DFT results

cubic SnTe2 (0 0 1) surface (Pa-3), film thickness 14.9 Å / LDA (remark: doubtful: it includes the strain energy of another functional's geometry) / surface energy σ: 0.2 J/m2
orthorhombic ordered Hf0.5Zr0.5O2 (1 0 0) surface (Pmmn), film thickness 3.5 Å / LDA / mean distance to the closest neighbouring atom: 1.970 angstrom / separation of the film's two opposite outermost atomic planes: 1.886 angstrom / minimum interatomic distance: 1.960 angstrom
monoclinic SnPtS2Se2 (P2/m) / GLLB-SC / harmonic mean of the directional hole effective masses: 0.325 m₀
RuO2 (P42/mnm) / r²SCAN / density of electronic states g(E) within roughly 0.4 eV on either side of the Fermi level: 0.574 states/eV per atom